Calculated properties

formula & space group & system & functional & remark & result & measured \\
\hline
orthorhombic Al$_6$As$_5$Sb & Pmm2, #25 & Zn-on-Al substitution (site 1 of 4), sublattice concentration 1/12 & PBEsol & - & calculated max. energy gap near E$_F$ 0.533 eV; calculated energy gap between occupied and unoccupied states 0.000 eV & - \\
hexagonal zinc metatitanate & - & - & LC-ωPBE & - & calculated max. energy gap near E$_F$ 10.17 eV; calculated energy gap between occupied and unoccupied states 10.17 eV & band gap 3.1 eV \\
rhombohedral Ca$_3$GeN$_3$ & R$\bar{3}$, #148 & neutral N vacancy defect, 28 atoms/cell & LDA & doubtful & calculated max. energy gap near E$_F$ 0.400 eV & - \\
tetragonal SnCd$_2$Se$_4$ & I$\bar{4}$, #82 & Al-on-Sn substitution, sublattice concentration 1/5 & HSE06 & - & calculated max. energy gap near E$_F$ 1.758 eV; calculated energy gap between occupied and unoccupied states 0.000 eV & - \\
BiInO3 & Pnma & Ge substituting for Bi, 1 in 8 & HISS & - & calculated max. energy gap near E$_F$ 2.668 eV; calculated energy gap between occupied and unoccupied states 2.668 eV; net μ$_{spin}$ per cell 1 μB; max. atomic spin moment m$_s$ 0.174 μB & - \\
wolframite-type indium orthovanadate & - & - & DD-r²SCANH & - & calculated max. energy gap near E$_F$ 3.144 eV; calculated energy gap between occupied and unoccupied states 3.144 eV & - \\
orthorhombic Al$_3$In$_2$As$_3$Sb$_2$ & Imm2, #44 & - & rev-vdW-DF2 & - & calculated max. energy gap near E$_F$ 0.303 eV; calculated energy gap between occupied and unoccupied states 0.303 eV & - \\
orthorhombic MgSiO$_3$ (magnesium metasilicate) & Imm2, #44 & neutral antisite Mg on the Si sublattice (site 1 of 2), 30 atoms/cell & DD-RSH-CAM & - & calculated max. energy gap near E$_F$ 4.559 eV; net μ$_{spin}$ per cell 2 μB; max. atomic spin moment m$_s$ 0.712 μB & undoped MgSiO3 (enstatite, Pbca): band gap 8.8 eV (300 K, normal-incidence specular reflectance) \\